Computed values

MgHgSn2P4 (#82); DFT (r2SCAN); bulk modulus K 64 GPa
Fe8N (#139); DFT (r2SCAN); bulk modulus K 191 GPa
ReIr (P-6m2); DFT (r2SCAN); total magnetic moment per atom 0.0 μB/atom
Ti5Al2CN2(0001) surface (#160); DFT (r2SCAN); surface energy γ 2.3 J/m²